DFT results

Compound, Symmetry, Case, Functional, Remark, Result
cleavage by aqueous H2SO4 of the Ti–N bond in a Ti(OH)3-NHTi(OH)3 cluster modeling the oxidized surface of titanium nitride, -, "3 extra explicit H2O, [preassociated etchant] = 1 M, via initial coordination of the entering group to the metal", LC-ωPBE-D3(BJ)/SMD//B3LYP-D4, "this method missed its lab check; the change with temperature is unreliable; the metal has fewer neighbors than in many solids, so may react far more easily than its film; the metal may hold too few waters; ωB97M-V's barriers on metals are below measured ones; forms with a further bridge, which can be much lower, were left out", decadic logarithm of the Eyring–Polanyi rate per bond in s⁻¹ at 80 °C with the pre-formed etchant complex at 1 mol dm⁻³ 7.5; decadic logarithm of the Eyring–Polanyi rate per bond in s⁻¹ at 160 °C with the pre-formed etchant complex at 1 mol dm⁻³ 8.7
Ag, Fm-3m, W substitutional, DFT (r2SCAN), not checked against measurements, "dissolution energy of W, referenced to bulk W 3.61 eV"
monoclinic HfO2, -, "Mg-Si pair (Mg_{Hf}–Si_{Hf}), charge -1, spin 1/2, about C1 symmetry, nucleus: O with 1 Si at 1.72 Å and 1 Hf at 2.20 Å, with the most spin", hybrid DFT (HSE06), this charge is never the stable one, ¹⁷O isotropic hyperfine coupling constant -68.8 MHz; ¹⁷O anisotropic HFCC A_aniso (A∥ = A_iso + 2A_aniso) -87.7 MHz; quadrupolar coupling constant χ of oxygen-17 8.28 MHz; nuclear quadrupole coupling asymmetry η 0.71; Voronoi spin population of the atom 0.534 electrons; integrated s spin density inside the atomic PAW sphere 0.012 electrons
"Li and B co-doped wurtzite ZnO (4.17% and 4.17% of cation sites, respectively)", -, "zero pressure, one Zn44Li2B2O48 SQS", r²SCAN+rVV10, -, "average internal cell parameter u, in units of c 0.3791"
"clean, 2×1-reconstructed (001) face of silicon", -, "band of the symmetric Si-C stretch of CH bonded to three Si (mixed with the Si-P stretch of PH2 bonded to Si; one mode per cell) at the reacting site after the step PH3(g) → PH2* + H* (at the two atoms of one dimer (bare Si and bare C)), slab model with a cell area of 2.4 nm²", DFT-PBEsol, the product may have lower forms, mean bond distance of the stretching bonds 1.955 Å
"HI_ads → H_ads + I_ads on I-precovered Mo(321), with 6.3 × 10^14 I atoms/cm² already on the surface", -, periodic surface cell of 1.11 square nanometres, RPBE//rev-vdW-DF2, not checked against measurements; an adsorbed state may be short-lived, ΔE_r (each adsorbed species calculated separately) -1.75 eV
a-InGaZnO (In:Ga:Zn = 2:1:3), -, "In atom (with a share of the trapped electrons; neighbours O at 2.08, 2.19, 2.25 and 2.64 Å; nearest metal Ga at 2.58 Å; 3.75 Å from the defect) at interstitial H (charge -1; as a hydroxyl; nearest metals Zn at 2.4 Å, Ga at 2.5 Å, Ga at 2.5 Å, Ga at 2.6 Å and Zn at 3.3 Å)", DFT (r2SCAN), "such values missed their lab check, which had only other elements; a learned potential made the glass; metals trap two of the electrons, and in HSE06 such forms are almost never as stable as charge +1; includes a lasting rearrangement of the glass", ¹¹⁵In quadrupolar coupling constant C_Q -471 MHz; asymmetry parameter of the nuclear quadrupole interaction 0.44
baddeleyite (ZrO2), -, "Pt at the Zr position, charge +1, spin 1/2, about C1 symmetry, nucleus: Zr with 7 O at 2.03 to 2.38 Å, 2.38 Å from the atom with the most spin", hybrid DFT (HSE06), hardly checked against measurements for such a metal; the isotropic part lacks core polarization, Zr-91 spin-dipolar hyperfine constant A_dip (A∥ = A_iso + 2A_dip) 0.34 MHz
unmodified rhodium (111), -, "ordered monolayer of the phosphonic acid C6H6F9O3P (R-PO(OH)2 → RPO3H* + ½ H2, R = 1H,1H,2H,2H-perfluorohexyl), molecules packed at 2.3 per nm², 1 to a cell", BEEF-vdW on rev-vdW-DF2 geometries, not checked against measurements, energy of reaction per attached molecule starting from the unfunctionalised substrate and the gas (negative if downhill) -1.10 eV; work function Φ of the uncoated substrate 5.36 eV
gas-phase dissociative ionization e⁻ + Co(EtCp)F → CoF + EtCp⁺ + 2 e⁻, -, -, PBE0-D3(BJ)//ωB97X-D3(BJ), not checked against measurements; a ground state's spin is unsure, thermochemical onset at 0 K 11.32 eV
clausthalite (PbSe), -, "O at the Se position, at the chemical-potential limit giving the lowest formation energy, Δμ(O) = -2.54 eV, Δμ(Se) = -1.33 eV (elemental references)", r²SCAN+rVV10 with HSE06 band edges, not checked against measurements, defect formation energy of the 0 charge state for E_F at the valence band edge 0.98 eV; midgap formation energy 0.98 eV
gas-phase protolysis Ir(Me-amd)(CO)2 + HI → IrI(CO)2 + HMe-amd, -, "HMe-amd: N,N'-dimethylacetamidine, Me-amd: N,N'-dimethylacetamidinate", PBE0-D3(BJ)//ωB97X-D3(BJ), the same calculation in ωB97M-V missed its lab check on transition metals' reaction enthalpies, ΔH of reaction at 298 K 42.3 kJ mol⁻¹
the gas-phase protolysis YCp3 + HCl → YCp2Cl + CpH, -, -, PBE0-D3(BJ)//ωB97X-D3(BJ), the same calculation in ωB97M-V missed its lab check on transition metals' reaction enthalpies, ΔH of reaction at 298 K -49.6 kJ mol⁻¹
the gas-phase ligand exchange In(CH3)3 + SnCl4 → In(CH3)2Cl + Sn(CH3)Cl3, -, -, ωB97X-D3(BJ), -, entropy change of the reaction at 298 K and 1 bar 6.2 J/(mol K); ZPE correction to ΔH_rxn 5.0 kJ mol⁻¹
an O vacancy with added N near the interface of amorphous HfO2 on amorphous In3GaZn2O8, -, 6.4 Å into the amorphous In3GaZn2O8 from interface 1, hybrid DFT (HSE06), one site in one model; shallow levels aren't counted; the defect moves or rebonds away from this site; includes a wider rearrangement of the stack; a more oxidized form may be more stable; its depth differs with its charge, stable charge state at the a-In3GaZn2O8 VBM 5 e
"bare θ-TaN(0001), ending in Ta", -, "recoil ejection of N from the surface, kick along the outward normal to the N atom, which has 6 N-Ta bonds to the surface and lies 1.47 Å below the highest atom, 0.89 nm² cell at 0 K, one trajectory after a recoil of 11.13 eV", r²SCAN molecular dynamics, -, spin moment inside the atomic spheres of the nitrogen at 38.28 fs 0.77 Bohr magnetons; spin moment inside the atomic spheres of the nitrogen at 45.78 fs 1.41 Bohr magnetons; spin moment inside the atomic spheres of the nitrogen at 57.66 fs 1.72 Bohr magnetons; spin moment inside the atomic spheres of the nitrogen at 72.64 fs 1.84 Bohr magnetons; spin moment inside the atomic spheres of the nitrogen at 86.63 fs 1.89 Bohr magnetons
low-cristobalite SiO2(101) (single-silanol coverage: 4.9 nm⁻²), -, "band of the Si-O stretch of OH bonded to Si (mixed with the motion of the slab's own bonds; bend of OH bonded to Si; the higher in wavenumber of 2 such; 2 modes per cell) at the reacting site after the step O-H* + SiMe2(NMe2)2 → O-SiMe2(NMe2)* + HNMe2, slab model with a cell area of 1.6 nm²", DFT-PBEsol, the product may have lower forms, mean bond distance of the stretching bonds 1.626 Å
AlI adsorbed on Al/Co-terminated CoAl(110) precovered with 6.6 O per nm², -, 0.91 nm² cell, r²SCAN+rVV10//rev-vdW-DF2, the same calculation in rev-vdW-DF2 missed its lab check on clean surfaces; the energy of spin polarization is rev-vdW-DF2's; the slab's lower magnetic state isn't used, "adsorption energy, with more negative values meaning stronger binding -4.32 eV; change in E_ads with respect to the pristine surface (positive = less strongly bound) -0.71 eV"
diffusion of ruthenium along the Σ3 (112)[1-10] symmetrical tilt grain boundary in face-centered cubic copper, -, -, DFT-PBEsol, the same calculation in r2SCAN missed its lab check, energy difference between substitutional Ru and the most stable state of Ru there 0.00 eV; ΔE(Ru_Cu–V_Cu) vs. the lowest-energy Ru configuration there 0.82 eV; energy of the Ru interstitial/interstitialcy relative to the lowest-energy Ru configuration there 1.31 eV
a-InGaZnO (In:Ga:Zn = 4:1:1), -, "O atom (bonded to 1 In, 1 Ga and 2 Zn at 1.90 to 2.22 Å), quenched sample no. 6, free of defects", DFT (r2SCAN), "such values missed their lab check; a learned potential made the glass; the sign means little, as η is near 1", C_Q (e²qQ/h) of ¹⁷O -3.22 MHz; asymmetry parameter of the nuclear quadrupole interaction 0.99
β-Si3N4(0001) with 6.0 NH2 and 6.0 NH per nm², -, "band of the antisymmetric N-H stretch of hydrogen-bonded NH2 bonded to Si (one mode per cell) at the reacting site after the step N-H* + N-Hf(NH2)3* → (N)2Hf(NH2)2* + NH3 (earlier: HfCl4 binds at N-H and loses Cl as HCl, then NH3 replaces the grafted group's Cl with NH2, releasing HCl (three times)), 1.5 nm² cell", r²SCAN+rVV10, the product may have lower forms, "mean bond distance of the stretching bonds 1.016 Å; k_∥ (Cartesian, interatomic, along the bond) 39.8 eV/Å²; H-bond contact distance between H and N 2.35 Å"
Ta(110) with a terrace F density of 7.3 per nm², -, "etch step *TaF2 + *F → TaF3(g) (the Ta is an adatom, and takes F from the terrace), in-plane supercell area: 1.23 nm2", RPBE//r²SCAN+rVV10, not checked against measurements; a structure isn't fully relaxed, "highest overall barrier between any state and a later state, with the desorption step counted 2.39 eV"
reaction Ru(cymene)(tmm)* → Ru(cyclo[C(C(CH3)2)CHCHC(CH3)CHCH])(tmm)* + H* on Ru(0001) precovered with 3.8 NH per nm², -, "1.59 nm² cell, cymene: p-cymene, tmm: trimethylenemethane", rev-vdW-DF2, this method missed its lab check on clean surfaces' barriers; any barrier to entering the layer is left out, TS energy vs. gas-phase reactant -0.60 eV
beta-Ga2O3, -, "Fe-Ge pair (Fe_{Ga}–Ge_{Ga}), charge 0, spin 2, on the Ga site with 4 O at a mean 1.84 Å and the Ga site with 6 O at a mean 2.00 Å, about C1 symmetry, nucleus: Fe with 6 O at 2.00 to 2.20 Å, part of the defect and with the most spin", hybrid DFT (HSE06), "transition-metal guests' couplings missed their lab check; the orbital term is left out, and may be large", ⁵⁷Fe principal HFCC (least of the three by magnitude) -9.57 MHz; principal value of A(⁵⁷Fe) with the middle absolute value -25.1 MHz; principal ⁵⁷Fe hyperfine coupling constant of largest magnitude -28.9 MHz; core-electron contribution to the iron-57 contact hyperfine constant -31.3 MHz